Calculated properties

DD-PBE0 on HSE06 geometries gives an Ag(Zn)-F(O) pair in wurtzite zinc monoxide (P63mc) (charge +1, spin 1/2, about Cs symmetry, nucleus: Zn with 4 O at 1.96 to 1.98 Å, 3.53 Å from the atom with the most spin) a quadrupole coupling eQVzz/h of ⁶⁷Zn of 3.18 MHz and a net spin on the atom (in its Voronoi cell) of 0.005 electrons.